Q: What does PET-OMat-S (machine-learned potential) give for rhombohedral ReMo (R-3m, #166) (16 GPa)?
A: The enthalpy relative to the P3m1 phase is -1.49 meV/atom.